{"formula": "monoclinic ZrO2(-111) with a hydroxylated surface: terminal OH 2.3 nm⁻², bridging OH 2.3 nm⁻², H2O 2.3 nm⁻²", "case": "reaction O-H* + AlMe2(OiPr) → O-AlMe(OiPr)* + CH4 (first ligand exchange), 1.33 nm² cell", "xc": "ωB97M-V//r²SCAN+rVV10", "remark": "r2SCAN+rVV10 missed its lab check on barriers", "saddle-point energy relative to the separated reactants [eV]": -1.84, "reverse barrier from the adsorbed products [eV]": 2.44}
{"formula": "non-crystalline Zr2Al2O7", "case": "reaction Zr-O + H2 → Zr-H + H-O of one molecule with one Zr-O bond, at one 2 Å bond picked for a low product, with the attacked Zr bonded to 6 O, and the leaving O to 3 Zr at angles of 103° and 126° to the bond", "xc": "PBE0-D3(BJ) on r²SCAN+rVV10 geometries", "remark": "barely checked against measurements; a learned potential made the glass; other bonds change too; probably about 0.2 eV too low, to judge by coupled cluster on molecules; the search is unsure in glasses with a metal; the attacked bond doesn't fully break", "energy of the transition state with respect to the separated reactants (free molecule and glass) [eV]": 1.16}
{"formula": "amorphous Y2O3", "case": "reaction Y-O + H2 → Y-H + H-O of one molecule with one Y-O bond, at one 2.28 Å bond picked for a low product, with the attacked Y bonded to 6 O, and the leaving O to 4 Y at angles of 89°, 100° and 134° to the bond", "xc": "r²SCAN+rVV10", "remark": "barely checked against measurements; a learned potential made the glass; other bonds change too; probably about 0.2 eV too low, to judge by coupled cluster on molecules; the search is unsure in glasses with a metal; the attacked bond doesn't fully break", "energy of the transition state with respect to the separated reactants (free molecule and glass) [eV]": 0.56, "energy barrier relative to the most stable pre-reaction complex at the bond [eV]": 0.32}
{"formula": "F-covered α-quartz SiO2(0001) at 9.7 F nm⁻²", "case": "etch step (*O)2SiF2 + Cl(g) → (*O)SiClF2 + *O• (Cl• breaking the Si-O back bond, from the Si side), 1.44 nm² cell", "xc": "HSE06-D3(BJ)//r²SCAN+rVV10 with a ωB97M-V cluster correction", "remark": "r2SCAN+rVV10 missed its lab check on barriers; semilocal DFT tends to lower or remove radicals' barriers; without the halogen atom's spin-orbit coupling", "transition-state energy vs. reactants at infinite separation [eV]": 1.60}
{"formula": "non-crystalline Ga2O3", "case": "reaction Ga-O + NH3 → Ga-NH2 + H-O of one molecule with one Ga-O bond, mean over 3 typical bonds", "xc": "PBE0-D3(BJ) on r²SCAN+rVV10 geometries", "remark": "barely checked against measurements; a learned potential made the glass; probably about 0.2 eV too low, to judge by coupled cluster on molecules; the search is unsure in glasses with a metal; at some sites the attacked bond doesn't fully break; a higher saddle may lie on the way; at some sites it includes a lasting rearrangement of the glass", "energy of the transition state with respect to the separated reactants (free molecule and glass) [eV]": 2.26}
{"formula": "hydrogenated amorphous silicon carbonitride (SiCN:H) with 21% H (modelled as Si46N32C26H28)", "case": "reaction Si-H + HCl → Si-Cl + H2 of one molecule with one Si-H bond, at one 1.49 Å bond picked as typical, with the attacked Si bonded to 1 H, 1 N and 2 C, and the leaving H to 1 Si", "xc": "rev-vdW-DF2 on r²SCAN+rVV10 geometries", "remark": "barely checked against measurements; the glass is a bond-switching model; other bonds change too; this glass's gap and easiest reactions may be those of defects; probably about 0.2 eV too low, to judge by coupled cluster on molecules", "energy of the transition state with respect to the separated reactants (free molecule and glass) [eV]": 1.16, "energy barrier relative to the most stable pre-reaction complex at the bond [eV]": 0.51}
{"formula": "amorphous Si:H at 10 at.% H concentration (cell composition H12Si108)", "case": "reaction Si-Si + HCl → Si-Cl + H-Si of one molecule with one Si-Si bond, at one 2.33 Å bond picked for a low transition state, with the attacked Si bonded to 4 Si, and the leaving Si to 4 Si at angles of 89°, 111° and 134° to the bond", "xc": "PBE0-D3(BJ) on r²SCAN+rVV10 geometries", "remark": "barely checked against measurements; a learned potential made the glass; other bonds change too; some cells of the glass have a lower form; probably about 0.2 eV too low, to judge by coupled cluster on molecules", "energy of the transition state with respect to the separated reactants (free molecule and glass) [eV]": 0.28}
{"formula": "non-crystalline ZrSiO4", "case": "reaction Si-O + H2 → Si-H + H-O of one molecule with one Si-O bond, at one 1.64 Å bond picked as typical, with the attacked Si bonded to 4 O, and the leaving O to 2 Si at an angle of 120° to the bond", "xc": "r²SCAN on r²SCAN+rVV10 geometries", "remark": "barely checked against measurements; a learned potential made the glass; other bonds change too; probably about 0.2 eV too low, to judge by coupled cluster on molecules; the search is unsure in glasses with a metal; the highest of 2 saddles", "energy of the transition state with respect to the separated reactants (free molecule and glass) [eV]": 2.55, "energy barrier relative to the most stable pre-reaction complex at the bond [eV]": 2.36}
{"formula": "non-crystalline Si2N2O", "case": "reaction Si-N + CH3OH → Si-OCH3 + H-N of one molecule with one Si-N bond, at one 1.72 Å bond picked for a low transition state, with the attacked Si bonded to 1 O and 3 N, and the leaving N to 3 Si at angles of 87° and 122° to the bond", "xc": "PBE0-D3(BJ) on r²SCAN+rVV10 geometries", "remark": "barely checked against measurements; a learned potential made the glass; probably about 0.2 eV too low, to judge by coupled cluster on molecules; the attacked bond doesn't fully break", "energy of the transition state with respect to the separated reactants (free molecule and glass) [eV]": 0.89, "energy barrier relative to the most stable pre-reaction complex at the bond [eV]": 1.07}
{"formula": "non-crystalline GeS2", "case": "reaction Ge-S + H2S → Ge-SH + H-S of one molecule with one Ge-S bond, at one 2.22 Å bond picked as typical, with the attacked Ge bonded to 4 S, and the leaving S to 2 Ge at an angle of 106° to the bond", "xc": "PBE0-D3(BJ) on r²SCAN+rVV10 geometries", "remark": "barely checked against measurements; a learned potential made the glass; probably about 0.2 eV too low, to judge by coupled cluster on molecules", "energy of the transition state with respect to the separated reactants (free molecule and glass) [eV]": 1.03, "energy barrier relative to the most stable pre-reaction complex at the bond [eV]": 1.56}
{"formula": "non-crystalline Hf2Si2O5N2", "case": "reaction Si-N + HCl → Si-Cl + H-N of one molecule with one Si-N bond, at one 1.72 Å bond picked as typical, with the attacked Si bonded to 2 O and 2 N, and the leaving N to 3 Si at angles of 109° and 128° to the bond", "xc": "r²SCAN on r²SCAN+rVV10 geometries", "remark": "barely checked against measurements; a learned potential made the glass; other bonds change too; probably about 0.2 eV too low, to judge by coupled cluster on molecules; the search is unsure in glasses with a metal; the attacked bond doesn't fully break", "energy of the transition state with respect to the separated reactants (free molecule and glass) [eV]": 2.45}
{"formula": "hydroxylated (001) surface of anatase TiO2, bearing 4.7 terminal OH groups per square nanometre", "case": "reaction (O)2Ti(NMe2)2* + H2O → (O)2Ti(NMe2)(OH)* + HNMe2 (co-reactant's ligand exchange; following O-H* + Ti(NMe2)4 → O-Ti(NMe2)3* + HNMe2 and then O-H* + O-Ti(NMe2)3* → (O)2Ti(NMe2)2* + HNMe2; the grafted Ti is bonded to two O of the surface), 1.28 nm² cell", "xc": "ωB97M-V//r²SCAN+rVV10", "remark": "r2SCAN+rVV10 missed its lab check on barriers; the starting fragment isn't quite the equation's", "saddle-point energy relative to the separated reactants [eV]": -0.06, "reverse barrier from the adsorbed products [eV]": 1.19, "effective energy barrier including the desorption step (largest climb from any state to any later state) [eV]": 0.99}